DFT results

r2SCAN+rVV10 gives Ag1 Cu2 Sn2 (space group P-6m2) a density of states N(E) averaged over approximately E_F ± 0.2 eV of 0.346 states/eV per atom.
r2SCAN+D3(BJ) gives Al2 Ga1 Pd2 (space group P-3m1) a density of states N(E) averaged over approximately E_F ± 0.2 eV of 0.215 states/eV per atom.
HSE06 predicts that PbPtO4 (space group Cmmm) has a density of states N(E) averaged over approximately E_F ± 0.2 eV of 0.046 states/eV per atom.
LAK gives Pt2Mo-type MoNi2 a density of states N(E) averaged over approximately E_F ± 0.2 eV of 0.666 states/eV per atom and an average Fermi velocity of 4.072 10⁵ m/s.
PBEsol gives Mg1 Pd2 Sn1 (space group Fm-3m) a density of states N(E) averaged over approximately E_F ± 0.2 eV of 0.352 states/eV per atom and an average Fermi velocity of 9.702 10⁵ m/s.
LDA gives Ni2CuIn4 (space group I4/mmm) (remark: doubtful) a density of states N(E) averaged over approximately E_F ± 0.2 eV of 0.364 states/eV per atom.
HSE06 predicts that Ge2 Mg1 Pt1 Sr1 (space group I-4m2) (+1.5% (001) biaxial strain) has a density of states N(E) averaged over approximately E_F ± 0.2 eV of 0.283 states/eV per atom, a strain energy per atom of 3.900 meV atom⁻¹ and a mean biaxial stress (tension positive) of 1.954 GPa.
PBEsol+U+SOC predicts that O6 Pb1 Re2 (space group P-31m) has a density of states N(E) averaged over approximately E_F ± 0.2 eV of 0.631 states/eV per atom, a largest local spin magnetic moment μ_spin of 0.704 μ_B and a largest orbital moment magnitude on any atom of 0.072 μ_B.
HSE06 predicts that Mo1 N1 V1 (space group P4/nmm) (in the TaMoN lattice) has a density of states N(E) averaged over approximately E_F ± 0.2 eV of 0.459 states/eV per atom.
r2SCAN predicts that Ga1 V1 (space group Cmmm) has a density of states N(E) averaged over approximately E_F ± 0.2 eV of 0.685 states/eV per atom, an average Fermi velocity of 4.150 10⁵ m/s, a modulus of rigidity (Hill average) of 74.10 GPa, a polycrystalline Young's modulus (Hill) of 193.1 GPa, a polycrystalline Poisson's ratio ν (Hill average) of 0.303 and a longitudinal sound velocity v_l (polycrystalline) of 5.992 km/s.
HSE06 predicts that TiW4 (space group R-3m) (on the lattice of TiTa4) has a density of states N(E) averaged over approximately E_F ± 0.2 eV of 0.498 states/eV per atom.
PBEsol gives cobalt monoboride (CoB) (space group Pnma) ((001) in-plane biaxial strain of +1.6%, no out-of-plane cell relaxation) a density of states N(E) averaged over approximately E_F ± 0.2 eV of 0.219 states/eV per atom, a strain energy per atom of 8.493 meV atom⁻¹ and a mean biaxial stress (tension positive) of 10.78 GPa.
r2SCAN gives Co2 Ir1 Si3 (space group P4/mmm) a density of states N(E) averaged over approximately E_F ± 0.2 eV of 0.629 states/eV per atom.
HSE06 gives As1 Bi4 Ga4 In1 (space group R3m) (in the InGa4AsSb4 lattice) a density of states N(E) averaged over approximately E_F ± 0.2 eV of 0.050 states/eV per atom.
WC predicts that AuInSn (space group R-3m) has a density of states N(E) averaged over approximately E_F ± 0.2 eV of 0.379 states/eV per atom.
HSE06 gives Rh2Ga2Ge (space group P-3m1) (on the lattice of Co2Ga2Ge) a density of states N(E) averaged over approximately E_F ± 0.2 eV of 0.266 states/eV per atom.
r2SCAN gives C1 Si4 (space group Imm2) a density of states N(E) averaged over approximately E_F ± 0.2 eV of 0.040 states/eV per atom.
r2SCAN predicts that Au1 In5 Sc1 (space group P4/mmm) has a density of states N(E) averaged over approximately E_F ± 0.2 eV of 0.441 states/eV per atom.
PBEsol predicts that La2Ni3P4 (space group P-4m2) has a density of states N(E) averaged over approximately E_F ± 0.2 eV of 0.398 states/eV per atom, a modulus of rigidity (Hill average) of 80.36 GPa, a polycrystalline Young's modulus (Hill) of 201.0 GPa, a C11 of 237.4 GPa, a C12 of 86.37 GPa and a C13 of 90.52 GPa.
r2SCAN+D3(BJ)+SOC predicts that In3 Ru2 Ta3 (space group P-62m) has a density of states N(E) averaged over approximately E_F ± 0.2 eV of 0.396 states/eV per atom.
LDA predicts that Sr2PtAuN (space group P4/mmm) has a density of states N(E) averaged over approximately E_F ± 0.2 eV of 0.379 states/eV per atom.
revTPSS predicts that T′-phase lanthanum cuprate (+2% (001) biaxial strain) has a density of states N(E) averaged over approximately E_F ± 0.2 eV of 0.177 states/eV per atom.
PBEsol predicts that Cu1 Hf1 Nb1 Ru1 (space group Pmmm) has a density of states N(E) averaged over approximately E_F ± 0.2 eV of 0.610 states/eV per atom, an average Fermi velocity of 4.600 10⁵ m/s, a modulus of rigidity (Hill average) of 51.61 GPa, a polycrystalline Young's modulus (Hill) of 142.4 GPa, an isotropically averaged Drude plasma energy of 5.052 eV and a product of resistivity and electron mean free path, averaged over directions of 10.36 10⁻¹⁶ Ω m².
r2SCAN+rVV10 predicts that Co1 La2 Ni1 Se6 (space group R-3) has a density of states N(E) averaged over approximately E_F ± 0.2 eV of 0.541 states/eV per atom.